Simulation summary

1. SnAlNb$_{6}$ (Pm-3, cubic): DFT (LDA) density of states within about 0.4 eV of the Fermi level 1.163 states/eV per atom, highest zone-centre vibration of the computed cell 283.6 cm⁻¹
2. PdIrGe (P4/nmm, tetragonal): DFT-PBE (remark: doubtful: the average over energy may be far from the value at the Fermi level itself, and can even change the other way) density of states within about 0.4 eV of the Fermi level 0.677 states/eV per atom
3. MoWTaN$_{3}$ (P3m1, trigonal): TPSS density of states within about 0.4 eV of the Fermi level 0.489 states/eV per atom
4. Li$_{2}$TiZr (Imma, orthorhombic): DFT-PBE density of states within about 0.4 eV of the Fermi level 0.808 states/eV per atom
5. Hf3Ge2 (P4/mbm): DFT-PBEsol density of states within about 0.4 eV of the Fermi level 0.624 states/eV per atom
6. Pb2Ge2Se3Te3 (Cm): DFT-PBEsol density of states within about 0.4 eV of the Fermi level 0.507 states/eV per atom
7. Ru$_{2}$LaP$_{2}$ (I4/mmm, tetragonal), strontium dopant on a lanthanum site (SrLa), sublattice concentration 1/5: DFT (r2SCAN) density of states within about 0.4 eV of the Fermi level 0.448 states/eV per atom
8. WVS2Se2 (P-6m2), Sb substituting for S, 1 in 8: DFT (LDA) density of states within about 0.4 eV of the Fermi level 0.533 states/eV per atom, spin polarisation near the Fermi level -1.33 %, net spin moment of the cell 0.410 μB, largest spin moment on one atom 0.110 μB
9. GaCuSeS (P4/mmm, tetragonal): DFT (r2SCAN) density of states within about 0.4 eV of the Fermi level 0.363 states/eV per atom, energy of mixing from CuGaSe2 and CuGaS2 in the P4/mmm structure 3.372 meV/atom
10. SnGe$_{5}$Si$_{2}$ (P3m1, trigonal), arsenic dopant on a tin site (AsSn), sublattice concentration 1/4: GFN1-xTB (tight binding) density of states within about 0.4 eV of the Fermi level 0.154 states/eV per atom
11. MoTiN$_{2}$ (P-6m2, hexagonal), neutral molybdenum on the titanium site (MoTi), calculated in a cell of 36 atoms: DFT-PBE density of states within about 0.4 eV of the Fermi level 0.306 states/eV per atom
12. Ni$_{2}$PdCo$_{3}$Fe$_{6}$ (Cmmm, orthorhombic), ruthenium dopant on an iron site (RuFe) (next to 4 Co, 4 Fe and 4 Ni), doped with 16.7% ruthenium: DFT-PBEsol density of states within about 0.4 eV of the Fermi level 1.129 states/eV per atom, spin polarisation near the Fermi level -6.28 %, net spin moment of the cell 17.28 μB, largest spin moment on one atom 2.602 μB
13. Cu4SbAs (P4mm), neutral Cu vacancy (next to 1 As, 4 Cu and 4 Sb), 24-atom cell: DFT-PBE density of states within about 0.4 eV of the Fermi level 0.340 states/eV per atom
14. HfTiCN (P4mm, tetragonal), zirconium dopant on a hafnium site (ZrHf) (next to 4 C and 2 N), doped with 25% zirconium: DFT (r2SCAN) density of states within about 0.4 eV of the Fermi level 0.253 states/eV per atom
15. Nb$_{2}$Ti$_{3}$C$_{2}$N$_{3}$ (Imm2, orthorhombic): DFT-PBE density of states within about 0.4 eV of the Fermi level 0.405 states/eV per atom
16. Ga$_{3}$Hf$_{5}$ (P6$_{3}$/mcm, hexagonal), germanium dopant on a gallium site (GeGa), doped with 16.7% germanium: optB88-vdW density of states within about 0.4 eV of the Fermi level 0.599 states/eV per atom
17. BaIn2SiGe (I4mm), neutral Ge vacancy, 25-atom cell: DFT-PBEsol density of states within about 0.4 eV of the Fermi level 0.417 states/eV per atom
18. MoN (P6$_{3}$/mmc, hexagonal), sulfur dopant on a nitrogen site (SN), sublattice concentration 1/16: DFT (r2SCAN) density of states within about 0.4 eV of the Fermi level 0.428 states/eV per atom
19. WTaSe$_{4}$ (P-6m2, hexagonal), neutral tantalum vacancy (VTa), calculated in a cell of 24 atoms: PBE+D3(BJ) density of states within about 0.4 eV of the Fermi level 0.273 states/eV per atom
20. CsCl-type AuLu: WC density of states within about 0.4 eV of the Fermi level 0.533 states/eV per atom
21. NbTaCN (P3m1, trigonal), oxygen dopant on a nitrogen site (ON), doped with 25% oxygen: DFT (LDA) density of states within about 0.4 eV of the Fermi level 0.446 states/eV per atom
22. Sc$_{3}$HfN$_{4}$ (Pm-3m, cubic): DFT-PBEsol (remark: doubtful) density of states within about 0.4 eV of the Fermi level 0.143 states/eV per atom
23. ReTa (Cmmm, orthorhombic), hafnium dopant on a tantalum site (HfTa), sublattice concentration 1/16: DFT-PBE density of states within about 0.4 eV of the Fermi level 0.498 states/eV per atom
24. MoW$_{3}$Si$_{8}$ (P2/m, monoclinic), neutral tungsten vacancy (VW) (site 2 of 2), calculated in a cell of 24 atoms: DFT-PBE density of states within about 0.4 eV of the Fermi level 0.122 states/eV per atom
25. Zr$_{3}$Si (P4$_{2}$/n, tetragonal): DFT (r2SCAN) density of states within about 0.4 eV of the Fermi level 0.918 states/eV per atom
26. ε-ZrH$_{2}$ (I4/mmm, tetragonal): DFT-PBEsol density of states within about 0.4 eV of the Fermi level 0.226 states/eV per atom
27. Al$_{3}$Cu (P4/mmm, tetragonal), cadmium dopant on an aluminum site (CdAl) (next to 12 Al), sublattice concentration 1/24: DFT (LDA) density of states within about 0.4 eV of the Fermi level 0.344 states/eV per atom
28. PdPtCo$_{2}$Si$_{4}$ (Pm, monoclinic), neutral platinum on the cobalt site (PtCo) (next to 2 Co, 2 Pd and 6 Si), calculated in a cell of 32 atoms: DFT-PBEsol density of states within about 0.4 eV of the Fermi level 0.256 states/eV per atom
29. Ni$_{4}$PtFe$_{5}$ (Pmmm, orthorhombic), cobalt dopant on a nickel site (CoNi) (next to 8 Fe, 3 Ni and 1 Pt), doped with 25% cobalt: AM05 density of states within about 0.4 eV of the Fermi level 0.926 states/eV per atom, spin polarisation near the Fermi level -35.34 %, net spin moment of the cell 16.8 μB, largest spin moment on one atom 2.641 μB
30. C54 TiSi2 (Fddd), Hf substituting for Ti, 1 in 12: DFT-PBE density of states within about 0.4 eV of the Fermi level 0.354 states/eV per atom
31. WZrS$_{4}$ (Pc, monoclinic): GFN1-xTB (tight binding) density of states within about 0.4 eV of the Fermi level 0.800 states/eV per atom
32. double perovskite WCoBa$_{2}$O$_{6}$: DFT-PBEsol (remark: doubtful) density of states within about 0.4 eV of the Fermi level 0.316 states/eV per atom, spin polarisation near the Fermi level -94.46 %